[r2SCAN] Y2ZnIn (P4/mmm), (110) surface, 5.1 Å film: work function = 3.51 eV
[PBEsol] Mg₃Y₃CuZn₂(10-10) surface (P-62m), 19.2 Å film: work function = 3.17 eV
[LDA] Ta₃Al(001) surface (Cmcm), 9.3 Å film: work function = 5.01 eV
[r²SCAN+D3(BJ)] LaIrAl₃(100) surface (I4mm), 6.4 Å film: work function = 3.79 eV
[vdW-DF3-opt1] LaSn, (001) film, about 13 Å thick, with Ba for the outermost La: work function = 2.78 eV
[HISS] PtAg3, (010) film, about 8 Å thick ({110} on the underlying cubic axes), with Cu for the outermost Ag: work function = 4.65 eV
[PBEsol] Sc3RuCo2Sn3 (P-62m), (10-10) surface, 6.4 Å film: work function = 3.86 eV
[HSE06] YNi₂Ge(10-10) surface (P6₃/mmc), 7.0 Å film: work function = 3.37 eV
[PBEsol] Zr₂NbCN₂(001) surface (I4/mmm), 13.7 Å film: work function = 2.48 eV
[r²SCAN+SOC] V₄Mo, slab model of the (0001) surface, about 9 Å thick ({111} on the underlying cubic axes), with Ti for the outermost V (remark: doubtful): work function = 3.09 eV
[optB88-vdW] Mg₂HfZn₃, slab model of the (101) surface, about 12 Å thick ({310} on the underlying cubic axes), with Ca for the outermost Mg: work function = 2.41 eV
[rMS-RPBEl] V₂Ir₃Al(110) surface (P4/mmm), 3.9 Å film: work function = 4.73 eV